[DFT-PBEsol] HfMo₃WZr in No. 160 (remark: without LO-TO splitting): top zone-centre optical mode = 329 cm⁻¹
[GFN1-xTB (tight binding)] ordered AlP₀.₅As₀.₅ in No. 160, ε_biax = +1.2% in the (0001) plane: wavenumber of the lowest-lying optical phonon at the Brillouin zone centre (negative if imaginary) = 68.28 cm⁻¹